Simulation summary

Formula; Space group; measured; Theory; Result
LaNdO3; P3m1; -; LDA; "unit cell dimension a 3.805 Å; unit-cell parameter c 5.924 Å; ρ_calc 7.404 g/cc; nearest-neighbor distance averaged over all atoms 2.346 Å; shortest O–neighbor distance in the first coordination shell 2.265 Å; maximum first-shell O–neighbour separation r_max 3.062 Å"
Nb3Si; I-4; Nb3Si (hexagonal): density = 7.8 g/cm³; PBE; "unit cell dimension a 10.31 Å; unit-cell parameter c 5.150 Å; ρ_calc 7.451 g/cc; nearest-neighbor distance averaged over all atoms 2.604 Å; shortest Si–neighbor distance in the first coordination shell 2.598 Å; maximum first-shell Si–neighbour separation r_max 2.908 Å"
cuprous telluride (Cu2Te); Fm-3m; "a = 6.03 Å (cubic f.c.); Cu2Te (phase not stated): density = 7.27 g/cm³"; PBE; "unit cell dimension a 6.174 Å; ρ_calc 7.187 g/cc; nearest-neighbor distance averaged over all atoms 2.674 Å; shortest Cu–neighbor distance in the first coordination shell 2.674 Å; maximum first-shell Cu–neighbour separation r_max 2.674 Å"
GaAl3As3Sb; Cm; -; LDA; "unit cell dimension a 13.49 Å; b-axis lattice constant 4.071 Å; unit-cell parameter c 7.046 Å; ρ_calc 4.335 g/cc; nearest-neighbor distance averaged over all atoms 2.458 Å; β (conventional cell) 100.1 °"